First-principles data

Crystal & System & Functional & Remark & Result \\
\hline
unmodified NiAl (110) surface & ordered monolayer of the alcohol C12H26O (R-OH → RO* + ½ H2, R = dodecyl), 4.33 molecules per nm², 1 per cell & rev-vdW-DF2 & this kind of calculation missed its lab check & monolayer thickness (top atom of the uncoated surface to top atom of the molecules, excluding H) 13.1 Å \\
fluorinated wurtzite ZnO(10-10), with 11.9 F per nm² & ligand transfer F* + MoO2Cl2 → Cl* + MoO2FCl, which hands Cl to a top Zn atom (originally bonded to 4 F and 1 O), 1.34 nm² cell & ωB97M-V//r²SCAN+rVV10 & r2SCAN+rVV10 missed its lab check on barriers; a lower path may exist; other bonds change too; the surface is metastable, as it has a lower form & activation barrier relative to the adsorbed state 0.37 eV; transition state energy with respect to the separated reactants -0.52 eV; backward barrier from the adsorbed product state 0.01 eV \\